DFT results

r2SCAN run on B5CoTaV (Amm2) finished: net magnetic moment = 0.00 μB/atom
r2SCAN run on RbLiPt (P63/mmc) finished: net magnetic moment = 0.00 μB/atom
PBE run on N2Si (Pa-3) finished: net magnetic moment = 0.00 μB/atom
r²SCANh run on FLuS (P4/nmm) finished: net magnetic moment = 0.00 μB/atom
r2SCAN run on Ca3IrO6 (P2_1/c) finished: net magnetic moment = 0.00 μB/atom
r²SCAN+rVV10 run on CuPdS4 (P2/m) finished: net magnetic moment = 0.00 μB/atom
r²SCAN+rVV10 run on ClCu2F5K (Ima2) finished: net magnetic moment = 0.00 μB/atom
r²SCAN+rVV10 run on Cl6CuNb (R3) finished: net magnetic moment = 0.00 μB/atom
r2SCAN run on LiIrP (P4/nmm) finished: net magnetic moment = 0.00 μB/atom
r2SCAN run on DyLuS3 (R3) (remark: 4f moments left out) finished: net magnetic moment = 0.00 μB/atom
r²SCAN+rVV10 run on hexagonal CoMnSi finished: net magnetic moment = 0.00 μB/atom
r2SCAN run on CoCs2O4Zn (I-4) finished: net magnetic moment = 0.00 μB/atom
r2SCAN run on CaNaO4Sb (Pmc2_1) finished: net magnetic moment = 0.00 μB/atom
r2SCAN run on Cu2F5Tl (C2/c) finished: net magnetic moment = 0.00 μB/atom
r²SCAN+rVV10 run on Bi2TeCl (R-3m) finished: net magnetic moment = 0.00 μB/atom
r²SCAN+U+rVV10 run on CrXeF6 (P21/c) finished: net magnetic moment = 0.00 μB/atom
r²SCANh run on melilite-type Ge2MgO7Sr2 finished: net magnetic moment = 0.00 μB/atom
r2SCAN run on Mn2NpSi2 (Immm) finished: net magnetic moment = 0.00 μB/atom
r2SCAN run on Be2C2Si (P4_2/nmc) finished: net magnetic moment = 0.00 μB/atom
r2SCAN run on Hg2K3O8Sc3 (P-1) finished: net magnetic moment = 0.00 μB/atom
r2SCAN run on CaIn2Sn (P4/mmm) finished: net magnetic moment = 0.00 μB/atom
r²SCAN+rVV10 run on Na2CdSe2 (P21/m) finished: net magnetic moment = 0.00 μB/atom
r2SCAN run on strontium perchlorate (Fddd) finished: net magnetic moment = 0.00 μB/atom
r2SCAN run on NbCoNi (Imma) finished: net magnetic moment = 0.78 μB/atom
r²SCAN+U+rVV10 run on Cl6Cs2MnPd (R-3m) finished: net magnetic moment = 0.00 μB/atom
r2SCAN run on Cu2O5P (C2/c) finished: net magnetic moment = 0.12 μB/atom
PBE+U run on MnV2O5 (P-1) (remark: the magnetic order is undecided) finished: net magnetic moment = 0.88 μB/atom
r²SCAN+rVV10 run on Ba2OSe (P4/nmm) finished: net magnetic moment = 0.00 μB/atom
r²SCAN+rVV10 run on AgAsSe (Pnma) finished: net magnetic moment = 0.00 μB/atom
r2SCAN run on Ba6Pd (P2_1/m) finished: net magnetic moment = 0.03 μB/atom
r²SCAN+rVV10 run on BC3 (P6/mmm) finished: net magnetic moment = 0.00 μB/atom
r²SCAN+U run on manganese monoxide (Pm) finished: net magnetic moment = 0.00 μB/atom